[r2SCAN+rVV10] amorphous Hf52Al48 oxynitride with 20% N (remark: a learned potential made the glass): mass density (ρ) = 7.094 g/cc, elastic modulus = 169.416 GPa, average cation CN = 5.298, average bond length = 1.999 Å, ΔE_form = -3.067 eV per atom
[r2SCAN+rVV10] amorphous gallium aluminum oxide (Al/(Ga+Al) = 0.23) (remark: a learned potential made the glass): mass density (ρ) = 4.889 g/cc, elastic modulus = 134.307 GPa, average cation CN = 4.654, average bond length = 1.877 Å, ΔE_form = -2.286 eV per atom
[r2SCAN+rVV10] a-Ti0.67Nb0.25Si0.08Ox (remark: a learned potential made the glass): mass density (ρ) = 3.97 g/cc
[r2SCAN+rVV10] a-Hf0.54Al0.23Sr0.23Ox (remark: a learned potential made the glass): mass density (ρ) = 6.93 g/cc